Relaxed structures from a DFT study of Fe on In's site at the In core of the 90° Shockley partial in InP (F-43m)

They can include metastable forms and reference structures, such as a clean host or a free molecule. Learned potentials proposed many of the starting structures, and made any amorphous part.

The defect in the dipole's cell (FeIn287P288, charge -1, net moment 4 μB), relaxed in r2SCAN:
576
Lattice="20.4103 -20.5032 0.021 22.9027 20.5032 -0.0398 0 0 16.707" pbc="T T T"
P 11.417 -10.658 0.025
P 18.673 -10.674 0.006
In 21.087 -9.821 0.004
P 21.135 -7.261 0.004
P 28.302 -7.268 0.003
In 23.543 -6.399 0.002
In 30.701 -6.436 0.025
In 8.981 -6.271 0.02
P 30.781 -3.867 0.011
P 37.693 -3.931 0.002
P 23.692 -3.837 -0.003
P 9.02 -3.719 0.017
In 3.975 -2.981 0.008
In 18.905 -2.987 -0.002
In 26.097 -2.961 -0.009
P 19.359 -0.454 -0.008
In 1.112 0.426 0.005
In 8.229 0.405 0.033
P 36.876 2.938 -0.005
P 22.072 2.989 -0.009
In 17.369 3.892 -0.003
In 24.486 3.868 -0.011
P 17.439 6.438 0.006
P 24.603 6.424 -0.004
P 31.884 6.367 0.042
In 19.829 7.278 -0.002
In 27.024 7.279 0.002
In 34.307 7.266 -0.004
P 12.648 9.785 -0.012
P 19.842 9.831 0.006
P 27.065 9.84 -0.003
In 15.041 10.62 0.034
In 22.237 10.694 -0.007
In 29.486 10.717 0.01
P 22.185 13.252 -0.013
P 29.47 13.279 -0.012
In 17.391 14.023 -0.001
In 24.592 14.108 -0.019
P 24.459 16.664 -0.036
In 19.64 17.493 -0.029
P 3.532 -0.442 0.068
In 31.866 3.789 0.116
P 15.006 13.171 0.09
In 14.526 0.579 0.185
In 33.183 -3.089 0.29
P 33.93 -0.617 0.904
In 12.014 0.517 1.415
P 36.003 -0.629 1.745
P 12.68 -3.676 1.806
In 12.674 -6.235 2.024
In 15.198 -2.949 2.046
P 30.05 -0.498 2.008
In 25.383 0.446 1.993
In 40.848 0.449 2.042
P 11.415 2.991 2.006
In 6.757 3.889 2.031
In 13.77 3.912 2.046
In 9.064 7.274 2.031
P 22.839 20.057 2.048
P 17.622 -17.506 2.091
In 20.036 -16.647 2.096
P 19.911 -14.094 2.095
P 27.081 -14.064 2.068
In 15.03 -13.256 2.1
In 22.319 -13.241 2.093
P 15.034 -10.68 2.094
P 22.284 -10.684 2.09
P 29.447 -10.684 2.079
In 31.857 -9.906 2.09
In 17.461 -9.816 2.097
In 24.683 -9.823 2.09
In 10.219 -9.736 2.116
P 31.844 -7.365 2.095
P 17.514 -7.253 2.1
P 24.719 -7.266 2.088
P 10.24 -7.159 2.098
In 19.937 -6.402 2.094
In 27.118 -6.425 2.087
P 27.226 -3.864 2.078
P 5.243 -3.804 2.104
P 20.092 -3.841 2.095
In 36.514 -3.142 2.105
In 22.514 -2.968 2.08
In 29.621 -3.04 2.096
In 7.694 -2.924 2.088
P 15.889 -0.461 2.107
P 22.944 -0.427 2.059
In 4.798 0.424 2.127
In 18.255 0.415 2.103
P 4.391 2.973 2.071
P 18.503 2.976 2.083
P 25.708 2.994 2.064
In 35.545 3.728 2.083
In 20.893 3.85 2.084
In 28.162 3.83 2.075
P 35.507 6.324 2.071
P 21.005 6.409 2.087
P 28.245 6.397 2.084
P 13.834 6.454 2.082
In 16.236 7.249 2.094
In 23.404 7.282 2.086
In 30.678 7.253 2.133
P 16.242 9.799 2.117
P 23.44 9.841 2.084
P 30.711 9.832 2.097
In 18.633 10.656 2.095
In 25.852 10.705 2.082
P 18.585 13.211 2.097
P 25.819 13.266 2.073
In 20.972 14.084 2.078
In 28.239 14.142 2.073
P 20.838 16.641 2.06
In 23.229 17.51 2.051
In 34.224 -6.544 2.224
P 7.245 -0.382 2.243
P 33.033 2.887 2.253
P 34.165 -4.004 2.411
In 32.352 0.419 2.653
P 12.315 -0.427 3.837
In 11.661 -2.906 4.027
In 28.829 0.43 4.041
In 37.085 0.429 3.995
P 13.856 -7.171 4.143
P 26.445 -0.439 4.132
P 39.563 -0.438 4.059
P 14.921 2.966 4.12
P 7.873 3.099 4.143
In 39.289 3.843 4.133
In 10.269 3.92 4.098
P 10.255 6.468 4.119
P 24.445 16.652 4.143
In 19.639 17.525 4.136
P 21.227 -17.52 4.183
In 23.631 -16.664 4.184
P 16.274 -14.101 4.182
P 23.505 -14.108 4.181
In 25.901 -13.255 4.174
In 18.697 -13.244 4.181
P 11.421 -10.671 4.194
P 18.675 -10.685 4.179
P 25.852 -10.701 4.176
In 28.25 -9.877 4.172
In 21.088 -9.829 4.178
In 13.833 -9.75 4.171
P 21.138 -7.271 4.176
P 28.248 -7.333 4.177
In 30.66 -6.596 4.189
In 16.304 -6.356 4.184
In 23.541 -6.403 4.174
In 9.04 -6.225 4.187
P 30.641 -4.071 4.169
P 37.703 -3.905 4.207
P 16.415 -3.795 4.174
P 23.683 -3.846 4.167
P 9.069 -3.625 4.191
In 3.954 -2.989 4.178
In 18.879 -2.967 4.173
In 26.087 -2.987 4.163
P 3.542 -0.446 4.172
P 19.353 -0.435 4.231
In 1.139 0.432 4.151
In 14.706 0.391 4.181
In 21.781 0.434 4.176
P 29.356 2.95 4.185
P 22.085 2.986 4.166
P 36.848 2.972 4.152
In 17.306 3.824 4.162
In 24.501 3.857 4.156
P 17.407 6.386 4.181
P 24.616 6.42 4.167
P 31.88 6.358 4.245
In 19.801 7.246 4.174
In 34.31 7.249 4.166
In 12.651 7.277 4.168
In 27.035 7.286 4.168
P 12.64 9.82 4.176
P 19.829 9.804 4.179
P 27.082 9.854 4.167
In 15.048 10.607 4.213
In 22.224 10.678 4.172
In 29.506 10.744 4.176
P 22.177 13.236 4.166
P 29.513 13.321 4.159
In 17.393 14.041 4.191
In 24.582 14.097 4.158
In 31.849 3.78 4.334
P 15.026 13.149 4.266
In 8.357 0.576 4.373
In 32.927 -3.126 4.491
P 32.253 -0.636 5.13
In 10.846 0.573 5.641
P 30.174 -0.632 5.952
P 36.121 -0.502 6.14
In 40.82 0.434 6.149
In 29.581 -3.126 6.241
In 25.354 0.46 6.248
P 11.427 3.028 6.171
In 13.816 3.846 6.222
In 28.127 3.859 6.247
P 13.833 6.407 6.239
In 9.067 7.265 6.221
P 25.805 13.245 6.246
In 28.223 14.109 6.241
P 20.836 16.654 6.228
In 23.228 17.523 6.228
P 22.849 20.073 6.195
P 17.599 -17.516 6.264
In 20.02 -16.661 6.269
P 19.9 -14.103 6.272
P 27.08 -14.07 6.276
In 22.311 -13.252 6.271
In 15.071 -13.214 6.271
P 22.275 -10.692 6.27
P 29.449 -10.687 6.262
P 15.05 -10.65 6.257
In 31.852 -9.885 6.29
In 10.221 -9.756 6.282
In 17.477 -9.808 6.266
In 24.674 -9.831 6.262
P 17.527 -7.251 6.257
P 24.705 -7.276 6.265
P 31.844 -7.342 6.301
P 10.233 -7.174 6.279
In 27.107 -6.453 6.268
In 19.949 -6.401 6.263
In 12.675 -6.292 6.261
P 27.189 -3.898 6.264
P 5.205 -3.842 6.264
P 20.097 -3.845 6.252
P 12.734 -3.711 6.252
In 36.506 -3.05 6.279
In 22.519 -2.977 6.258
In 7.624 -2.926 6.255
In 15.239 -2.919 6.293
P 6.993 -0.438 6.315
P 22.95 -0.438 6.262
In 4.627 0.419 6.298
In 18.109 0.425 6.306
P 4.381 2.979 6.26
P 18.481 2.973 6.256
P 25.689 3.004 6.256
In 20.884 3.837 6.251
In 35.637 3.85 6.282
In 6.758 3.88 6.258
P 20.999 6.399 6.26
P 28.233 6.418 6.265
P 35.556 6.409 6.256
In 16.227 7.238 6.272
In 23.402 7.267 6.253
In 30.665 7.274 6.309
P 16.241 9.79 6.299
P 23.434 9.827 6.258
P 30.703 9.845 6.272
In 18.633 10.644 6.267
In 25.847 10.686 6.254
P 18.594 13.198 6.268
In 20.974 14.094 6.25
In 34.235 -6.534 6.37
P 15.65 -0.379 6.411
P 33.218 2.942 6.434
P 34.19 -3.988 6.488
In 33.843 0.466 6.825
P 10.577 -0.439 8.025
In 29.125 0.437 8.195
In 37.36 0.406 8.173
In 25.895 -13.206 8.349
In 28.277 -9.828 8.349
P 13.892 -7.223 8.332
P 16.477 -3.839 8.346
In 26.096 -2.961 8.345
In 11.276 -2.909 8.262
P 19.359 -0.452 8.345
P 39.745 -0.453 8.283
P 26.64 -0.433 8.262
In 21.76 0.439 8.33
P 36.876 2.938 8.349
P 7.931 2.976 8.325
P 22.07 2.989 8.344
P 29.391 2.978 8.314
P 14.998 3.099 8.336
In 10.293 3.882 8.273
In 17.372 3.893 8.35
In 24.485 3.866 8.342
In 39.292 3.857 8.327
P 10.253 6.433 8.303
P 24.599 6.421 8.349
In 12.654 7.24 8.327
In 34.307 7.261 8.35
P 12.647 9.785 8.341
In 22.237 10.694 8.346
P 22.185 13.252 8.341
P 29.443 13.252 8.342
In 24.591 14.107 8.335
P 24.457 16.663 8.317
In 19.641 17.493 8.325
P 21.217 -17.522 8.36
In 23.617 -16.661 8.364
P 16.277 -14.087 8.365
P 23.509 -14.1 8.359
In 18.7 -13.235 8.363
P 11.417 -10.662 8.379
P 18.672 -10.674 8.36
P 25.871 -10.655 8.352
In 13.843 -9.79 8.355
In 21.087 -9.821 8.358
P 21.135 -7.26 8.358
P 28.302 -7.27 8.357
In 8.958 -6.361 8.373
In 16.332 -6.391 8.352
In 23.543 -6.399 8.355
In 30.701 -6.436 8.378
P 30.78 -3.868 8.365
P 37.694 -3.931 8.355
P 8.852 -3.809 8.37
P 23.69 -3.836 8.35
In 3.971 -2.978 8.362
In 18.921 -2.987 8.351
P 3.533 -0.441 8.421
In 1.11 0.426 8.358
In 8.188 0.396 8.388
P 17.44 6.439 8.359
P 31.883 6.364 8.395
In 19.83 7.279 8.351
In 27.02 7.27 8.356
P 19.842 9.831 8.359
P 27.055 9.83 8.35
In 15.041 10.621 8.387
In 29.476 10.692 8.364
P 15.006 13.171 8.443
In 17.392 14.023 8.352
In 14.538 0.583 8.549
In 31.866 3.786 8.469
In 33.183 -3.089 8.644
P 33.93 -0.617 9.258
In 12.05 0.582 9.827
P 36.003 -0.629 10.099
P 12.746 -3.711 10.305
In 25.384 0.446 10.346
P 17.623 -17.506 10.445
P 19.911 -14.094 10.448
P 27.081 -14.065 10.422
In 22.319 -13.242 10.447
P 22.284 -10.684 10.443
P 29.448 -10.689 10.433
In 31.857 -9.907 10.444
In 24.683 -9.823 10.444
P 31.844 -7.366 10.448
P 24.719 -7.266 10.441
In 19.939 -6.402 10.448
In 27.119 -6.425 10.44
In 12.677 -6.287 10.393
P 27.225 -3.864 10.431
In 22.515 -2.968 10.435
In 29.62 -3.04 10.45
In 15.273 -2.933 10.419
P 30.05 -0.498 10.362
P 22.945 -0.427 10.412
In 40.849 0.449 10.396
P 4.391 2.974 10.426
P 11.425 3.032 10.365
P 18.504 2.979 10.438
P 25.708 2.993 10.418
In 35.545 3.728 10.437
In 28.161 3.828 10.429
In 6.759 3.888 10.389
In 13.786 3.932 10.403
In 20.895 3.851 10.439
P 35.507 6.324 10.426
P 21.005 6.41 10.441
P 28.244 6.395 10.438
P 13.839 6.47 10.436
In 9.067 7.268 10.388
In 16.243 7.257 10.449
In 23.404 7.281 10.44
P 23.438 9.84 10.438
In 18.635 10.659 10.449
In 25.85 10.702 10.438
P 25.815 13.263 10.428
In 20.973 14.086 10.433
In 28.235 14.132 10.436
P 20.84 16.642 10.414
In 23.231 17.511 10.407
P 22.841 20.058 10.403
In 20.036 -16.648 10.451
In 15.029 -13.256 10.456
P 15.032 -10.678 10.454
In 10.218 -9.751 10.474
In 17.461 -9.818 10.451
P 17.514 -7.253 10.456
P 10.233 -7.169 10.462
P 5.227 -3.813 10.463
P 20.092 -3.841 10.454
In 36.514 -3.142 10.458
In 7.658 -2.918 10.509
P 15.9 -0.444 10.474
In 4.789 0.425 10.488
In 18.27 0.42 10.463
In 30.678 7.248 10.489
P 16.245 9.805 10.471
P 30.708 9.827 10.453
P 18.586 13.213 10.45
In 34.224 -6.544 10.578
P 7.239 -0.379 10.608
P 33.033 2.887 10.607
P 34.165 -4.004 10.765
In 32.352 0.419 11.007
P 12.309 -0.423 12.22
In 37.085 0.429 12.349
P 39.563 -0.438 12.412
In 28.829 0.43 12.395
P 21.228 -17.52 12.537
In 23.631 -16.664 12.54
P 16.275 -14.101 12.536
P 23.505 -14.108 12.535
In 25.902 -13.255 12.528
In 18.697 -13.244 12.535
P 18.675 -10.685 12.534
P 25.853 -10.701 12.53
In 28.25 -9.878 12.525
In 21.088 -9.829 12.532
In 13.832 -9.744 12.534
P 21.138 -7.27 12.53
P 28.248 -7.333 12.53
P 13.853 -7.164 12.523
In 30.66 -6.597 12.543
In 16.304 -6.356 12.539
In 23.541 -6.403 12.527
P 30.641 -4.071 12.522
P 23.683 -3.845 12.522
In 3.955 -2.989 12.55
In 18.882 -2.967 12.537
In 26.087 -2.986 12.517
In 11.668 -2.9 12.51
P 3.543 -0.446 12.534
P 26.445 -0.439 12.486
In 1.14 0.432 12.508
In 21.786 0.435 12.532
P 14.921 2.967 12.476
P 22.086 2.987 12.521
P 29.357 2.95 12.54
P 36.848 2.972 12.506
P 7.875 3.093 12.498
In 17.306 3.825 12.52
In 39.289 3.843 12.486
In 10.27 3.912 12.473
In 24.502 3.858 12.511
P 17.408 6.386 12.535
P 24.617 6.421 12.521
P 10.257 6.462 12.477
In 19.801 7.247 12.529
In 12.65 7.278 12.525
In 27.036 7.287 12.523
In 34.311 7.251 12.522
P 12.64 9.821 12.53
P 19.829 9.805 12.533
P 27.083 9.854 12.521
In 22.224 10.678 12.527
In 29.506 10.745 12.533
P 22.178 13.236 12.52
P 29.514 13.322 12.518
In 17.393 14.041 12.544
In 24.582 14.097 12.516
P 24.446 16.652 12.5
In 19.639 17.526 12.49
P 11.421 -10.668 12.555
In 9.04 -6.222 12.561
P 37.703 -3.905 12.56
P 16.418 -3.795 12.557
P 9.072 -3.623 12.565
P 19.36 -0.435 12.59
In 14.704 0.39 12.554
P 31.88 6.359 12.601
In 15.048 10.608 12.567
P 15.026 13.149 12.62
In 8.371 0.57 12.743
In 31.85 3.78 12.689
In 32.927 -3.126 12.844
P 32.253 -0.636 13.483
In 10.841 0.54 14.058
P 30.174 -0.631 14.305
P 36.121 -0.502 14.493
In 40.82 0.434 14.503
P 11.428 3.01 14.54
P 22.849 20.073 14.55
P 17.599 -17.517 14.618
In 20.02 -16.661 14.623
P 19.901 -14.103 14.626
P 27.081 -14.07 14.629
In 22.311 -13.252 14.624
In 15.071 -13.212 14.625
P 22.275 -10.692 14.623
P 29.449 -10.687 14.616
P 15.051 -10.649 14.614
In 31.852 -9.885 14.644
In 17.477 -9.806 14.62
In 24.674 -9.831 14.615
In 10.222 -9.736 14.642
P 24.705 -7.276 14.619
P 10.24 -7.158 14.644
P 17.526 -7.25 14.613
In 27.107 -6.453 14.62
In 19.947 -6.401 14.617
In 12.669 -6.222 14.634
P 27.189 -3.897 14.617
P 5.224 -3.833 14.624
P 20.098 -3.846 14.613
In 29.582 -3.126 14.595
In 36.506 -3.05 14.632
In 22.519 -2.976 14.614
P 22.952 -0.438 14.618
In 25.356 0.461 14.602
P 4.382 2.979 14.614
P 18.482 2.972 14.611
P 25.69 3.006 14.61
In 13.813 3.842 14.58
In 20.884 3.837 14.605
In 6.76 3.879 14.612
In 28.128 3.861 14.601
In 35.637 3.851 14.636
P 13.832 6.404 14.594
P 21 6.399 14.614
P 28.235 6.421 14.619
P 35.556 6.41 14.611
In 16.225 7.236 14.626
In 9.067 7.266 14.575
In 23.403 7.269 14.608
P 23.437 9.829 14.612
P 30.707 9.852 14.628
In 18.633 10.644 14.621
In 25.849 10.69 14.61
P 18.593 13.197 14.622
P 25.81 13.248 14.601
In 20.973 14.093 14.605
In 28.228 14.12 14.604
P 20.835 16.653 14.581
In 23.227 17.523 14.584
P 31.844 -7.342 14.655
In 34.235 -6.534 14.724
In 7.663 -2.929 14.677
In 15.175 -2.931 14.663
P 7 -0.439 14.68
In 4.639 0.419 14.658
In 18.106 0.423 14.662
In 30.666 7.281 14.665
P 16.24 9.789 14.653
P 34.19 -3.988 14.841
P 12.667 -3.651 14.759
P 15.656 -0.392 14.769
P 33.218 2.943 14.788
In 33.843 0.467 15.178
P 10.548 -0.6 16.372
In 29.126 0.438 16.548
In 37.359 0.406 16.526
Fe 11.288 -2.878 16.622
P 39.744 -0.454 16.636
P 26.641 -0.432 16.616
In 10.296 3.886 16.635
P 21.217 -17.522 16.713
In 23.617 -16.661 16.717
P 16.278 -14.088 16.717
P 23.509 -14.1 16.712
In 18.7 -13.234 16.716
In 25.894 -13.206 16.702
P 25.871 -10.654 16.705
In 13.841 -9.777 16.708
In 28.276 -9.826 16.701
P 13.888 -7.216 16.683
In 16.323 -6.384 16.705
P 16.466 -3.834 16.699
In 21.759 0.439 16.685
P 7.934 2.981 16.678
P 29.391 2.979 16.668
P 14.997 3.094 16.69
In 39.292 3.857 16.68
P 10.254 6.437 16.658
In 12.655 7.24 16.682
